Compound  Case  Theory  Remark  Result
clean Al0.25Ga0.75N(0001) with N adatoms  reaction 2 N (adatoms) → N2(g) (desorption of a group V dimer) at two adatoms in neighbouring hollows (bare N and bare N), not counting the cost of moving one adatom there from the 2×2 pattern, 1.04 nm² cell  r²SCAN+rVV10  its electronic state is in doubt; one random arrangement of the alloy  zero-point correction to the activation barrier -0.08 eV
H-covered Ge(111) with one adatom bound to each topmost Ge  etch step (*Ge)GeF3 → *GeF + GeF2(g) (GeF2 leaving; once the site has reacted with 2 HF), 1.25 nm² surface cell  r²SCAN+rVV10  -  zero-point correction to the activation barrier -0.05 eV
bixbyite In2O3(111) with a bridging hydroxyl coverage of 3.4 OH/nm²  reaction O-H* + InBr3 → O-InBr2* + HBr (first ligand exchange), 1.78 nm² surface cell  r²SCAN+rVV10  the saddle may be that of another motion  zero-point energy correction to the activation energy from the adsorbed state -0.14 eV; zero-point energy correction to the transition-state energy relative to the separated reactants -0.12 eV
clean (11-20) surface of InN  reaction N2H4(g) → NH2* + NH2* (dissociative adsorption; NH2 goes to the N atom and NH2 to the In atom) at two bonded surface atoms (bare In and bare N), 1.40 nm² surface cell  r²SCAN+rVV10  -  zero-point energy correction to the activation energy from the adsorbed state -0.07 eV; zero-point energy correction to the transition-state energy relative to the separated reactants -0.02 eV; ZPE contribution to the adsorption energy of the precursor state before reaction 0.05 eV; difference in zero-point energy between the product and the separated reactants (product minus reactants) 0.01 eV
hydroxylated monoclinic HfO2(-111), with 2.3 terminal OH and 2.3 bridging OH per nm²  reaction O-H* + ZrBr4 → O-ZrBr3* + HBr (first ligand exchange), 1.31 nm² cell  r²SCAN+rVV10  other bonds change too  zero-point energy correction to the activation barrier from the adsorbed state -0.13 eV; zero-point energy correction to the transition-state energy relative to the separated reactants -0.11 eV; ZPE(separated products) − ZPE(separated reactants) -0.13 eV
α-cristobalite SiO2(101) with 4.9 single silanols per nm²  reaction O-H* + CrO2Cl2 → O-CrO2Cl* + HCl (first ligand exchange), 1.63 nm² cell  r²SCAN+rVV10  -  zero-point energy correction to the activation energy from the adsorbed state -0.05 eV; zero-point energy correction to the transition-state energy relative to the separated reactants -0.03 eV; ZPE contribution to the adsorption energy of the precursor state before reaction 0.02 eV; change in zero-point energy from the separated reactants to the separated products -0.12 eV
AlF3 in the amorphous phase  ligand transfer F* + B(CH3)3 → CH3* + BF(CH3)2, which hands CH3 to a top Al atom (originally bonded to 5 F), 1.39 nm² surface cell  r²SCAN+rVV10  one site of one small amorphous model  zero-point correction to the activation barrier from the adsorbed state -0.01 eV; zero-point energy correction to the transition-state energy, relative to the separated reactants 0.05 eV; zero-point energy contribution to the adsorption energy prior to reaction 0.06 eV; ΔE_ZPE for the reaction, from isolated reactants to isolated products -0.01 eV
otherwise H-covered 3C-SiC(001)-2×1  reaction BH3(g) → BH2* + H* (dissociative adsorption) at the two atoms of one dimer (bare Si and bare Si), 1.52 nm² cell  r²SCAN+rVV10  -  zero-point energy correction to the activation energy from the adsorbed state -0.02 eV; zero-point energy correction to the transition-state energy relative to the separated reactants 0.06 eV; ZPE contribution to the adsorption energy of the precursor state before reaction 0.09 eV; difference in zero-point energy between the product and the separated reactants (product minus reactants) 0.13 eV
GaN (0001) growth surface, 2×2, with N adatoms and H surface coverage  reaction NH2(g) + H* → NH3(g) (abstraction by a radical) at a surface N adatom, 1.05 nm² surface cell  r²SCAN+rVV10  the saddle covers only part of the step; the saddle may be that of another motion  zero-point contribution to the forward activation energy, from the start of the path -0.09 eV; zero-point energy correction to the transition-state energy relative to the separated reactants 0.12 eV
bare GaAs(110)  etch step CHF3(g) → CHF2 (on 1 As) + F (on 1 Ga) (CHF3 breaking its C-F bond), 1.35 nm² cell  r²SCAN+rVV10  -  ZPE correction to the activation energy from the adsorbed state -0.05 eV; ZPE correction to the transition-state energy relative to the separated reactants -0.04 eV; zero-point contribution to the adsorption energy of the reactant 0.01 eV; ΔE_ZPE for forming the product from the separated reactants -0.03 eV
β-Si3N4(0001) with NH2 at 6.0 × 10¹⁴ cm⁻² and NH at 6.0 × 10¹⁴ cm⁻²  reaction N-H* + TiF4 → N-TiF3* + HF (first ligand exchange), 1.50 nm² supercell  r²SCAN+rVV10  -  zero-point energy correction to the activation barrier from the adsorbed state -0.12 eV; zero-point energy correction to the transition-state energy relative to the separated reactants -0.05 eV; zero-point vibrational energy (ZPVE) correction to the adsorption energy prior to reaction 0.08 eV; ZPE(separated products) − ZPE(separated reactants) -0.10 eV
Si0.5Ge0.5(100)-(2×1) with one Cl per dimer atom  etch step H(g) → H (on the site's own Si), with the surface's Si-Ge parted (the first reaction of H• near the Si-Ge back bond of (*Ge)(*GeCl)(*Si)SiCl), 1.22 nm² surface cell  r²SCAN+rVV10  one random arrangement of the alloy; the saddle may be that of another motion  zero-point correction to the activation barrier from the adsorbed state 0.00 eV; zero-point energy correction to the transition-state energy, relative to the separated reactants 0.03 eV
chlorine-passivated germanium (001) surface with 2×1 periodicity  reaction BH3(g) + Cl* → BH2* + HCl(g) (exchange with a surface group; the two bonds swap partners) at a surface Sn atom next to Ge, 2.56 nm² surface cell  r²SCAN+rVV10  the saddle covers only part of the step  zero-point energy correction to the activation energy from the adsorbed state -0.10 eV; zero-point energy correction to the transition-state energy relative to the separated reactants 0.00 eV
otherwise H-covered diamond(001)-2×1  reaction H(g) + Cl* → HCl(g) (abstraction by a radical) at a surface C atom, a neighbouring C bears H, 1.01 nm² cell  r²SCAN+rVV10  -  zero-point energy correction to the activation energy from the adsorbed state -0.01 eV; zero-point energy correction to the transition-state energy relative to the separated reactants 0.02 eV; ZPE contribution to the adsorption energy of the precursor state before reaction 0.03 eV; change in zero-point energy from the separated reactants to the separated products 0.12 eV
otherwise clean AlN(10-10)  reaction OH* → O* + H* (decomposition of an adsorbed fragment; the group's H moves to a surface N atom that is three or more bonds from its site, and its O atom bonds to a surface Al atom that is two bonds from its site) at two bonded surface atoms (Al-OH and N-H), 1.23 nm² supercell  r²SCAN+rVV10  -  zero-point correction to the activation barrier -0.10 eV; zero-point correction to the reaction energy 0.02 eV
clean silicon (001) 2×1 surface under an equibiaxial in-plane strain of −1.5%  reaction Ga (adatom) + Si (top layer) → Ga (top layer) + Si (adatom) (an adatom's exchange into the top layer), 2.29 nm² surface cell  r²SCAN+rVV10  -  zero-point correction to the activation barrier -0.03 eV; zero-point vibrational contribution to the energy of reaction 0.00 eV